At the PBE level, Ag3Bi2ScSe6 (space group P-3m1, no. 164) shows a volume per atom of 24.3 Å3/atom.
According to PET-MAD-S 1.6 (machine-learned potential), GeSb2Se4 (space group I-4m2) (at 0.5 GPa) has a volume per atom of 26.0 Å3/atom.